According to r²SCAN, a Sr_Na center in NaBC in No. 194 (with 7.14% strontium) has a unit-cell edge length a of 2.822 Å, a lattice constant c of 8.398 Å, an average distance from the impurity site to the 18 nearest atoms of 2.761 Å and a ΔV_atom/V_atom of 2.096 %.

At the HSE06+D3 level, Cu2ZrS3 in No. 11 shows a unit-cell edge length a of 6.629 Å, a lattice constant b of 3.643 Å, a lattice constant c of 9.640 Å, a ρ_calc of 4.518 g/cm3, an average nearest-neighbor distance of 2.337 Å and a ∠(a, c) of the conventional cell of 96.76 deg.

According to r²SCAN, a neutral Vac_Ba center (13-fold site) in Ba7Al10 in No. 166 (34-site supercell, μ_Ba at the Ba-rich limit) has a ΔEf of 1.89 eV.

According to rev-vdW-DF2, Pt2Cu13 in No. 2 (remark: doubtful: it includes the strain energy of another functional's geometry) has a ΔEf of -0.05 eV atom⁻¹.

At the HSE level, stannite Cu2HgGeS4 shows a theoretical energy gap of 1.10 eV. Measurements on Cu2HgGeS4 (high-temperature orthorhombic, Pmn21) find a band gap of 1.6 eV.

According to r²SCAN, a neutral Va_V center (site 2 of 2) in V2W in No. 194 (36-site supercell, μ_V at the V-rich limit) has a ΔEf of 2.65 eV.

At the HSE12s level, the (001) surface of BaSr2Pd in No. 63 (5.2 Å thin film) (remark: doubtful: it includes the strain energy of another functional's geometry) shows a surface energy per unit area of 0.36 J m⁻².

At the r²SCAN level, a neutral Vac_Mg center in BaMgAg in No. 139 (30-atom supercell, elemental reference states) shows a ΔEf of 0.84 eV.

At the GGA-PBEsol level, Pd2Ga2Al in No. 164 shows a ΔEf of -0.65 eV atom⁻¹.

At the r2SCAN+rVV10 level, Co2Pt2Ni3 in No. 166 (remark: doubtful: it includes the strain energy of another functional's geometry) shows a ΔEf of 0.02 eV atom⁻¹.

At the HSE06+D3(BJ) level, HfZrTaS6 in No. 8 (remark: doubtful: it includes the strain energy of another functional's geometry) shows a ΔEf of -1.60 eV atom⁻¹.

At the optPBE-vdW level, the (10-11) surface of Ti2Se3 in No. 167 (5.2 Å thin film) shows an EA of 4.86 eV.

At the HSE level, a neutral Vac_Pd center (next to 2 Fe and 10 Pd) in FePd7 in No. 139 (32-site supercell, μ_Fe at the Fe-rich limit) (remark: doubtful: it includes the strain energy of another functional's geometry) shows a ΔEf of 1.03 eV.

According to PET-OMat-S (machine-learned potential), AuSn2Sb in R-3m has a Voigt–Reuss–Hill shear modulus of 25.82 GPa, a Hill Young's modulus EH of 67.07 GPa, a C11 of 91.00 GPa, a C12 of 38.91 GPa, a C13 of 40.68 GPa and a C33 of 78.46 GPa.

At the r²SCAN level, the (110) surface of LiCaCoH6 in F-43m (9.4 Å film) shows a theoretical energy gap of 2.38 eV.

According to r²SCAN, a neutral Vac_Ti center in Sr3Ti2AlO9 in No. 164 (simulation box of 45 atoms) has an average displacement of first-nearest-neighbor atoms away from the defect site of 0.150 Å and a max. displacement of host atoms of 0.197 Å.

At the GGA-PBEsol level, a neutral Te_Zn center in CdZnTe2 in No. 156 (36-atom supercell, elemental reference states) shows a ΔEf of 2.35 eV.

At the PET-MAD-S 1.6 (machine-learned potential) level, Ru2IrCuAl2 in P4/mmm (remark: without LO-TO splitting) shows an ω_max(Γ) of 387 1/cm.

At the HSE level, a neutral Vac_N center (site 1 of 4) in ScInAl2N4 in No. 25 (32-atom supercell, elemental reference states) (remark: doubtful: it includes the strain energy of another functional's geometry) shows a ΔEf of 3.57 eV.

At the GGA-PBEsol level, a Eu_Ba center in KBa4Bi3O in No. 69 (1 out of 16) shows a substitution energy E_sub of 0.14 eV.

At the HSE level, an Al_Si center in Hf2IrSi2 in No. 12 (1 out of 12) shows a substitution energy E_sub of 0.60 eV.

At the HSE level, a neutral Vac_Ir center (next to 12 Ir) in ZrIr7 in No. 225 (32-site supercell, μ_Ir at the Ir-rich limit) (remark: doubtful: it includes the strain energy of another functional's geometry) shows a ΔEf of 3.04 eV.

At the LDA level, a Cl_Se center (site 2 of 2) in Mg2Cd2Se3Te in No. 5 (1 out of 12) shows a theoretical largest eigenvalue gap in the neighborhood of the Fermi level of 1.157 eV and a theoretical E_gap (HOMO-LUMO) of 0.000 eV.

At the LDA level, MgCdZnS3 in No. 44 shows a conduction-band effective mass of 0.17 m0.

According to HSE12s, a Lu_Y center (site 2 of 2) in CaY2ZrO6 in No. 146 (1 out of 8) has a theoretical largest eigenvalue gap in the neighborhood of the Fermi level of 6.498 eV and a theoretical E_gap (HOMO-LUMO) of 6.498 eV.

According to HSE, the (110) surface of Sc5RhGa4 in P4/mmm (4.7 Å film) has a theoretical energy gap of 0.00 eV.

According to LDA, the (100) surface of Ir2PdSi2 in P4/mbm (10.5 Å film) (remark: doubtful: it includes the strain energy of another functional's geometry) has a surface energy per unit area of 2.47 J m⁻².

At the r²SCAN level, the (101) surface of TlSe-type KInS2 in I4/mcm (12.6 Å film) shows an ionization energy of 4.89 eV.

At the r2SCAN+D3(BJ) level, In3Ga3STe5 in No. 8 shows a unit-cell edge length a of 17.73 Å, a lattice constant b of 4.121 Å, a lattice constant c of 10.61 Å, a ρ_calc of 5.400 g/cm3, an average nearest-neighbor distance of 2.597 Å and a ∠(a, c) of the conventional cell of 103.9 deg.

At the LDA level, Sb substituting for Hg (site 1 of 5) in Mg2Hg5Te7 in Cm (1 in 15) shows a theoretical largest eigenvalue gap in the neighborhood of the Fermi level of 0.266 eV and a theoretical E_gap (HOMO-LUMO) of 0.000 eV.

At the HSE level, a neutral Sn vacancy (site 2 of 3) in Pb3CdSn3Te7 in P1 (28-atom cell) shows a theoretical largest eigenvalue gap in the neighborhood of the Fermi level of 0.666 eV and a theoretical E_gap (HOMO-LUMO) of 0.000 eV.

According to TM, the (100) surface of BaPdGe3 in No. 107 (9.1 Å thin film) (remark: doubtful) has a near-Fermi-level density of states (DOS, window half-width ≈ 0.2 eV) of 0.407 states/eV per atom.